HfZrO4 in P-4m2, +1.6% uniaxial strain along [001] by HSE06@PBE => computed band gap 6.32 eV